Simulation summary

La5Te7(20-3) slab in C2/m
functional: r2SCAN+rVV10
work function: 4.0 eV

ZrTaN in P4/nmm, (110) surface
functional: DFT (r2SCAN)
work function: 3.8 eV

Sc4Te2Se(10-17) slab in R-3m
functional: DFT (r2SCAN)
work function: 3.4 eV

Y2Co5B4(010) slab in Fmmm
functional: DFT (r2SCAN)
work function: 3.2 eV

Mg4NiRh3 in R-3m, (01-18) surface, no spin
functional: DFT (r2SCAN)
work function: 4.2 eV

Mo6Ni7(20-25) slab in R-3m
functional: DFT (r2SCAN)
work function: 4.6 eV

ZrVMo(013) slab in Imma
functional: DFT (r2SCAN)
work function: 3.8 eV

PbY2O2 in I4/mmm, (103) surface
functional: DFT (r2SCAN)
work function: 3.3 eV